First-principles data

Crystal	Space group	Case	Theory	Remark	Result
TaCp adsorbed on Si-terminated TaSi2(10-12) precovered with 11.8 Si per nm²	-	1.53 nm² of surface per periodic cell	r2SCAN+rVV10//rev-vdW-DF2	the same calculation in rev-vdW-DF2 missed its lab check on clean surfaces	formation energy (against Ta(s), CH4(g) and H2(g)) 3.57 eV; change in adsorption energy from the clean surface (positive if weaker) -0.46 eV
amorphous Al2O3 surface at a coverage of 7.2 OH per nm²	-	C atom (bonded to 3 H and C; one of 8 alike) of intact adsorbed Hf(OiPr)4, areal coverage of 0.45 per square nanometer	r2SCAN ΔSCF on r2SCAN+rVV10 geometries	its lab check passed, but had no case like this; one small patch, and a learned potential made the glass; the surface is metastable, as it has a lower form	core-level C 1s binding energy (from the vacuum level of the adsorbate-free surface, calibrated to one measured line) 289.44 eV
GaF3(01-12) (5-fold-coordinated site)	-	ligand transfer F* + SiCl4 → Cl* + SiFCl3, which hands Cl to a top Ga atom (originally bonded to 5 F), simulation cell with a 2.01 nm² cross-section parallel to the surface	rev-vdW-DF2//r2SCAN+rVV10	r2SCAN+rVV10 missed its lab check on barriers; a more strongly bound state lies off this path	overall barrier (largest rise from any state to a later one, desorption included) 0.38 eV
Al	Fm-3m	Ru-F pair (Ru on Al's site and F off-centre on a vacant Al site), 108-site supercell, 3.37 Å apart, on lattice sites 3.99 Å apart, sharing 2 host neighbours, F beside 3 Al	PBEsol on rescaled r2SCAN geometries	the same calculation in r2SCAN missed its lab check on indium's pairs in Cu and Ag; may include binding to the vacancy beside F; may not be converged with the k-mesh	binding energy (positive if they attract) 0.121 eV
fluorinated m-HfO2(001) with 7.6 bridging F/nm²	-	C atom (bonded to 3 H and C) of intact adsorbed EtSH, areal coverage of 0.95 per square nanometer	r2SCAN+rVV10	one of several forms of this termination; the surface is metastable, as it has a lower form	bond length C-H 1.09 Å; bond length C-C 1.52 Å; height above the adsorbate-free surface's top heavy atom 2.9 Å
α-cristobalite SiO2(101) slab terminated by 2.4 Me3SiO and 2.4 OH groups per nm² of surface	-	C atom (in a molecule with no bond to the surface; bonded to 3 H and C; C-C 1.53 Å) of intact adsorbed 2,2,6,6-tetramethyl-3,5-heptanedione (enol), areal coverage of 0.61 per square nanometer	PBEsol ΔSCF on r2SCAN+rVV10 geometries	not checked against measurements; one of several forms of this termination	core-level C 1s binding-energy shift (relative to C bonded to 3 H and C in gaseous Hthd, a mean over 3 such atoms) -0.90 eV
monoclinic zirconia	-	Hf_Zr–C_O pair, charge -1, spin 1/2, on the O site with 4 Zr at a mean 2.21 Å, about C1 symmetry, nucleus: O with 4 Zr at 2.14 to 2.28 Å, 2.69 Å from the atom with the most spin	PBEsol on HSE06 geometries	this charge is never the stable one	isotropic ¹⁷O hyperfine coupling a -3.88 MHz; axial ¹⁷O hyperfine coupling b (A∥ = a + 2b) -4.66 MHz; quadrupole coupling eQVzz/h of ¹⁷O -0.83 MHz; net spin on the atom (in its Voronoi cell) 0.028 electrons
Pd2Si	P-62m	Fe2P-type structure, in tension along [2-1-10], other stresses relaxed	r²SCAN	not checked against measurements	engineering tensile strain at the peak stress 14.3 %